Q: What does DFT-r2SCAN give for an O atom (bonded to 1 In, 1 Ga and 1 Zn; 3.97 Å from the defect) at an O vacancy holding one H (charge -1; as H on metal; the missing O was bonded to 2 In and 1 Zn; nearest metals In at 1.8 Å, In at 1.8 Å, Zn at 2.0 Å, Ga at 3.0 Å and Ga at 3.4 Å) in InGaZnO$_{4}$ (amorphous, quench rate = 3 K/ps) (remark: such values missed their lab check; a learned potential made the glass; metals trap two of the electrons, and in HSE06 such forms are almost never as stable as charge +1)?
A: The ¹⁷O quadrupole coupling constant (C_Q) is 4.77 MHz and the electric field gradient asymmetry parameter is 0.29.

Task: estimate the DFT-r2SCAN result for an O atom (bonded to 3 Ga; 3.96 Å from the defect) at an O vacancy holding one H (charge +1; as H on metal; the missing O was bonded to 3 Ga; nearest metals Ga at 1.8 Å, Ga at 2.0 Å, Ga at 2.3 Å, Zn at 3.2 Å and Ga at 3.3 Å) in non-crystalline Ga-Zn oxide of metal composition Ga:Zn = 2:1 (remark: such values missed their lab check; a learned potential made the glass).
Answer: ¹⁷O quadrupole coupling constant (C_Q) 5.88 MHz and electric field gradient asymmetry parameter 0.30

Task: estimate the LAK on r²SCAN geometries result for an O atom (bonded to 2 Ga and 1 Zn; 2.38 Å from the defect) at an O vacancy (charge +2; the missing O was bonded to 4 Zn; nearest metals Zn at 2.2 Å, Zn at 2.6 Å, Zn at 3.0 Å, Ga at 3.1 Å and Zn at 3.2 Å) in non-crystalline Ga-Zn oxide of metal composition Ga:Zn = 1:2 (remark: such values missed their lab check; a learned potential made the glass).
Answer: ¹⁷O quadrupole coupling constant (C_Q) 3.98 MHz

Q: What does LAK on r²SCAN geometries give for an O atom (bonded to 4 In; 2.86 Å from the defect) at interstitial H (charge +1; as a hydroxyl; nearest metals In at 2.6 Å, In at 2.6 Å, In at 2.7 Å, In at 2.8 Å and Zn at 3.5 Å) in amorphous InGaZnO_x (In/Ga/Zn molar ratio 5/1/6) (remark: such values missed their lab check; a learned potential made the glass; includes a lasting rearrangement of the glass)?
A: The ¹⁷O quadrupole coupling constant (C_Q) is 3.77 MHz.

Q: What does HSE06 on r²SCAN geometries give for an O atom (bonded to 1 In, 1 Ga and 1 Zn; 2.92 Å from the defect) at an O vacancy (charge +2; the missing O was bonded to 2 In, 1 Ga and 1 Zn; nearest metals In at 2.1 Å, Ga at 2.2 Å, Zn at 2.5 Å, Zn at 3.6 Å and In at 3.6 Å) in amorphous In-Ga-Zn oxide (In:Ga:Zn = 1:3:2) (remark: such values missed their lab check; a learned potential made the glass)?
A: The ¹⁷O quadrupole coupling constant (C_Q) is 3.91 MHz.

Task: estimate the DFT-r2SCAN result for an O atom (bonded to 2 In, 1 Ga and 1 Zn at 1.98 to 2.21 Å) in amorphous InGaZnO_x (In/Ga/Zn molar ratio 4/2/3) (sample 4, generated by quenching, no defect introduced) (remark: such values missed their lab check; a learned potential made the glass).
Answer: ¹⁷O quadrupole coupling constant (C_Q) 1.84 MHz and electric field gradient asymmetry parameter 0.25

Task: estimate the DFT-r2SCAN result for an O atom (bonded to 2 In, 1 Ga and 1 Zn; 3.92 Å from the defect) at interstitial H (charge +1; as a hydroxyl; nearest metals Zn at 2.4 Å, In at 2.5 Å, In at 2.6 Å, In at 2.7 Å and In at 2.7 Å) in amorphous InGaZnO_x (In/Ga/Zn molar ratio 4/1/1) (remark: such values missed their lab check; a learned potential made the glass).
Answer: ¹⁷O quadrupole coupling constant (C_Q) 1.85 MHz and electric field gradient asymmetry parameter 0.58

Task: estimate the LAK on r²SCAN geometries result for an O atom (bonded to 1 In and 2 Zn; 3.20 Å from the defect) at interstitial H (charge +1; as a hydroxyl; nearest metals In at 2.6 Å, In at 2.7 Å, In at 2.8 Å, Ga at 2.8 Å and In at 3.0 Å) in amorphous InGaZnO_x (In/Ga/Zn molar ratio 3/1/1) (remark: such values missed their lab check; a learned potential made the glass; the sign means little, as η is near 1).
Answer: ¹⁷O quadrupole coupling constant (C_Q) 4.13 MHz

Task: estimate the HSE06 on r²SCAN geometries result for an O atom (bonded to 2 In and 1 Ga; 3.94 Å from the defect) at interstitial H (charge +1; as a hydroxyl; nearest metals Zn at 2.5 Å, In at 2.6 Å, In at 2.7 Å, In at 2.9 Å and In at 3.2 Å) in amorphous InGaZnO_x (In/Ga/Zn molar ratio 2/1/1) (remark: such values missed their lab check; a learned potential made the glass).
Answer: ¹⁷O quadrupole coupling constant (C_Q) 4.80 MHz

Task: estimate the HSE06 on r²SCAN geometries result for an O atom (bonded to 1 In and 3 Zn; 2.66 Å from the defect) at an O vacancy (charge +2; the missing O was bonded to 1 In and 3 Zn; nearest metals Zn at 1.7 Å, In at 2.0 Å, Zn at 2.6 Å, Zn at 3.1 Å and Zn at 3.2 Å) in non-crystalline In-Zn oxide of metal composition In:Zn = 1:3 (remark: such values missed their lab check; a learned potential made the glass).
Answer: ¹⁷O quadrupole coupling constant (C_Q) 2.25 MHz

Q: What does HSE06 on r²SCAN geometries give for an O atom (bonded to 2 In and 2 Zn; 4.00 Å from the defect) at an O vacancy (charge 0; the missing O was bonded to 2 In and 1 Ga; nearest metals In at 1.7 Å, In at 1.8 Å, Ga at 2.2 Å, In at 3.6 Å and Zn at 3.8 Å) in amorphous InGaZnO_x (In/Ga/Zn molar ratio 10/1/1) (remark: such values missed their lab check; a learned potential made the glass; it may ionize in a larger cell)?
A: The ¹⁷O quadrupole coupling constant (C_Q) is 2.59 MHz.

Q: What does HSE06 on r²SCAN geometries give for an O atom (bonded to 1 In and 3 Zn; 2.65 Å from the defect) at interstitial H (charge -1; as a hydroxyl; nearest metals Ga at 2.5 Å, Zn at 2.6 Å, Zn at 2.6 Å, In at 2.6 Å and Zn at 2.7 Å) in amorphous InGaZnO_x (In/Ga/Zn molar ratio 1/1/4) (remark: such values missed their lab check; a learned potential made the glass; it may ionize in a larger cell; metals trap two of the electrons, and in HSE06 such forms are almost never as stable as charge +1)?
A: The ¹⁷O quadrupole coupling constant (C_Q) is 2.04 MHz.